DFT results

crystal	symmetry	system	theory	result
BiRu2O6(0001) slab	P-31m	top layer Bi, then 3 O and, on the other side, top layer 3 O, then 2 Ru	r²SCAN	mean E_surf 0.88 J/m²; average tensile surface stress (τ_11 + τ_22)/2 0.7 N/m
Ti11Se4(001) slab	C2/m	top layer Se, then Ti and, on the other side, top layer 2 Ti, then Se	r²SCAN	mean E_surf 1.25 J/m²; average tensile surface stress (τ_11 + τ_22)/2 0.0 N/m
Fe6Ga2B(11-20) slab	P-62m	top layer Fe, then 2 Fe and, on the other side, top layer Fe, then 2 Fe and Ga2B	r²SCAN	mean E_surf 2.04 J/m²; average tensile surface stress (τ_11 + τ_22)/2 2.7 N/m
CdZn3Se4(001) slab	P-4m2	top layer half a plane of Zn, then Se, Zn, Se and Zn and, on the other side, top layer half a plane of Zn, then Se and Cd	r2SCAN+rVV10	mean E_surf 0.67 J/m²; average tensile surface stress (τ_11 + τ_22)/2 -0.1 N/m
Y2NiIr4Si3(001) slab	P-4m2	top layer Si, then 2 Ir and, on the other side, top layer Y, then Ir	r²SCAN	mean E_surf 1.88 J/m²; average tensile surface stress (τ_11 + τ_22)/2 1.3 N/m
MnCoAl2(110) slab	P4/mmm	top layer 2 Al, then MnCo and, on the other side, top layer MnCo, then 2 Al	r²SCAN	mean E_surf 2.32 J/m²; average tensile surface stress (τ_11 + τ_22)/2 1.7 N/m
La4Pd3Si	Pmm2	(100) surface, ending in half a plane of La2Pd2 over La2PdSi	r²SCAN	mean E_surf 1.14 J/m²; average tensile surface stress (τ_11 + τ_22)/2 0.7 N/m
fluorite-type CuAl2	Fm-3m	(100) surface, ending in 2 Al over Cu and, on the other side, ending in Cu over 2 Al	r²SCAN	mean E_surf 1.76 J/m²; average tensile surface stress (τ_11 + τ_22)/2 0.6 N/m
YbCu4Cd	F-43m	(100) surface, ending in Yb over 2 Cu and, on the other side, ending in 2 Cu over Cd	r²SCAN	mean E_surf 1.38 J/m²; average tensile surface stress (τ_11 + τ_22)/2 1.4 N/m
Rh6GaAl5(010) slab	Cmmm	top layer Rh2Al2, then Rh2Al2 and, on the other side, top layer Rh2GaAl, then Rh2Al2	r²SCAN	mean E_surf 1.82 J/m²; average tensile surface stress (τ_11 + τ_22)/2 3.8 N/m
magnesium sulfide (MgS)	R3m	(01-12) facet, top layer half a plane of S, then Mg, S and Mg and, on the other side, top layer half a plane of S, then Mg, S, Mg and S	r²SCAN	mean E_surf 0.82 J/m²; energy of filled surface states above the top of the valence band 1.88 eV; depth of empty surface states below the conduction band minimum 0.26 eV; average tensile surface stress (τ_11 + τ_22)/2 -0.1 N/m
LaCF	C2/m	(100) surface, ending in half a plane of La over F and, on the other side, ending in half a plane of La over C	r²SCAN	mean E_surf 1.24 J/m²; average tensile surface stress (τ_11 + τ_22)/2 0.2 N/m
Cu2HgSnTe3S(110) slab	Cm	top layer half a plane of Hg, then Te	r2SCAN+rVV10	mean E_surf 0.46 J/m²; average tensile surface stress (τ_11 + τ_22)/2 0.2 N/m
La9AlSn2(101) slab	P4/mmm	top layer LaAl, then 2 La and, on the other side, top layer 2 La, then LaSn, 2 La and LaSn	r²SCAN	mean E_surf 0.90 J/m²; average tensile surface stress (τ_11 + τ_22)/2 1.0 N/m
Y3WB7(010) slab	Cmcm	top layer 2 B, then 2 Y and, on the other side, top layer 2 B, then Y	r²SCAN	mean E_surf 1.92 J/m²; average tensile surface stress (τ_11 + τ_22)/2 2.9 N/m
Ge7Si9	P1	(10-4) surface, ending in Ge4Si4 over Ge3Si5 and, on the other side, ending in Ge3Si5 over Ge4Si4	r²SCAN	mean E_surf 1.41 J/m²; average tensile surface stress (τ_11 + τ_22)/2 0.8 N/m
Ag2CuSnSe4(110) slab	I-4	top layer AgCuSe2, then Se and, on the other side, top layer Se, then AgSn	r2SCAN+rVV10	mean E_surf 0.52 J/m²; average tensile surface stress (τ_11 + τ_22)/2 0.3 N/m
Ba2F5(011) slab	Ibam	top layer half a plane of F, then Ba	r²SCAN	mean E_surf 0.49 J/m²; average tensile surface stress (τ_11 + τ_22)/2 0.6 N/m
Sr2InGa7(100) slab	P-4m2	top layer SrInGa3, then SrGa4 and, on the other side, top layer SrGa4, then SrInGa3	r²SCAN	mean E_surf 0.70 J/m²; average tensile surface stress (τ_11 + τ_22)/2 1.6 N/m
Ag2HgSnTe2Se2	Fmm2	(111) surface, ending in half a plane of Hg over Se and, on the other side, ending in half a plane of Hg over Te	r2SCAN+rVV10	mean E_surf 0.36 J/m²; average tensile surface stress (τ_11 + τ_22)/2 0.0 N/m
Ni3O4(311) slab	Fd-3m	top layer 2 O (out of 3 O), then O and, on the other side, top layer O (out of 3 O), then Ni	r²SCAN	mean E_surf 1.45 J/m²; average tensile surface stress (τ_11 + τ_22)/2 1.7 N/m
Sr2Rh3IrSb4(100) slab	P-4m2	top layer SrRh2Sb2, then SrRhIrSb2 and, on the other side, top layer SrRhIrSb2, then SrRh2Sb2	r²SCAN	mean E_surf 0.76 J/m²; average tensile surface stress (τ_11 + τ_22)/2 1.9 N/m
LaAu3Si(001) slab	I4mm	top layer Au, then La and, on the other side, top layer 2 Au, then Si	r²SCAN	mean E_surf 1.07 J/m²; average tensile surface stress (τ_11 + τ_22)/2 0.4 N/m
MnNi5(001) slab	Cmmm	top layer MnNi2, then 3 Ni and, on the other side, top layer 3 Ni, then MnNi2	r²SCAN	mean E_surf 2.50 J/m²; average tensile surface stress (τ_11 + τ_22)/2 1.8 N/m
Y3AlC3	Pmma	(001) surface, ending in C over 2 Y and, on the other side, ending in 2 C over Y	r2SCAN+rVV10	mean E_surf 1.67 J/m²; average tensile surface stress (τ_11 + τ_22)/2 1.1 N/m
epsilon-Mg23Al30(01-12) slab	-	top layer Mg, then Al (out of MgAl) and Al and, on the other side, top layer Mg (out of MgAl), then MgAl and Al	r²SCAN	mean E_surf 0.85 J/m²; average tensile surface stress (τ_11 + τ_22)/2 1.0 N/m
MoCo3Al2(001) slab	P4/mmm	top layer half a plane of Al, then Co	r²SCAN	mean E_surf 2.92 J/m²; average tensile surface stress (τ_11 + τ_22)/2 1.8 N/m
Y4RhAl(111) slab	F-43m	top layer 3 Y, then Al and, on the other side, top layer 3 Y, then RhAl3	r²SCAN	mean E_surf 1.18 J/m²; average tensile surface stress (τ_11 + τ_22)/2 1.3 N/m
ScZn12(110) slab	I4/mmm	top layer 2 Zn, then 2 Zn and 2 Zn and, on the other side, top layer 2 Zn, then 2 Zn and ScZn2	r²SCAN	mean E_surf 1.29 J/m²; average tensile surface stress (τ_11 + τ_22)/2 1.8 N/m
C15b Laves phase CaMgNi4(110) slab	-	top layer 2 Ni, then CaMgNi2 and, on the other side, top layer CaMgNi2, then 2 Ni	r²SCAN	mean E_surf 1.60 J/m²; average tensile surface stress (τ_11 + τ_22)/2 0.9 N/m
Sc5TaC4(20-1) slab	C2/m	top layer Sc, then Sc and 2 C and, on the other side, top layer Sc, then 2 C	r²SCAN	mean E_surf 2.05 J/m²; average tensile surface stress (τ_11 + τ_22)/2 -0.9 N/m
Fe3Co(101) slab	Immm	top layer Co, then Fe and, on the other side, top layer Fe, then Fe and Fe	r²SCAN	mean E_surf 2.83 J/m²; average tensile surface stress (τ_11 + τ_22)/2 3.0 N/m